Simulation summary

Task: estimate the LAK on r2SCAN geometries result for an In atom (with a share of the trapped electrons; neighbours O at 2.17, 2.25, 2.26, 2.26 and 2.63 Å; nearest metal Ga at 2.62 Å; 1.76 Å from the defect) at an O vacancy (charge 0; the missing O was bonded to 2 In and 1 Ga; nearest metals Ga at 1.5 Å, In at 1.8 Å, In at 2.4 Å, Zn at 3.2 Å and Zn at 3.2 Å) in InGaZnO4 quenched into the amorphous state at 3 K ps⁻¹ (remark: such values missed their lab check, which had only other elements; a learned potential made the glass).
Answer: ¹¹⁵In quadrupolar coupling constant C_Q 223 MHz and electric field gradient asymmetry parameter 0.71

Q: What does DFT (r2SCAN) give for an In atom (bonded to 6 O; 3.75 Å from the defect) at an O vacancy (charge +2; the missing O was bonded to 4 In; nearest metals In at 2.2 Å, In at 2.2 Å, In at 2.7 Å, In at 3.4 Å and In at 3.7 Å) in amorphous In-Ga-Zn oxide (In:Ga:Zn = 4:1:1) (remark: such values missed their lab check, which had only other elements; a learned potential made the glass; includes a lasting rearrangement of the glass; the sign means little, as η is near 1)?
A: The ¹¹⁵In quadrupolar coupling constant C_Q is 207 MHz and the electric field gradient asymmetry parameter is 0.98.

Q: What does HSE06 on r2SCAN geometries give for an In atom (bonded to 6 O; 3.88 Å from the defect) at an O vacancy holding one H (charge +1; as H on metal; the missing O was bonded to 1 In and 3 Zn; nearest metals Zn at 1.8 Å, In at 2.1 Å, Zn at 2.4 Å, Zn at 2.4 Å and In at 3.6 Å) in a-In–Ga–Zn–O with cation ratio In:Ga:Zn = 5:1:6 (remark: such values missed their lab check, which had only other elements; a learned potential made the glass)?
A: The ¹¹⁵In quadrupolar coupling constant C_Q is -165 MHz.

Q: What does HSE06 on r2SCAN geometries give for an In atom (bonded to 5 O; 2.73 Å from the defect) at interstitial H (charge +1; as a hydroxyl; nearest metals In at 2.6 Å, Zn at 2.6 Å, In at 2.6 Å, In at 2.6 Å and In at 2.7 Å) in a-In–Ga–Zn–O with cation ratio In:Ga:Zn = 5:1:3 (remark: such values missed their lab check, which had only other elements; a learned potential made the glass)?
A: The ¹¹⁵In quadrupolar coupling constant C_Q is 212 MHz.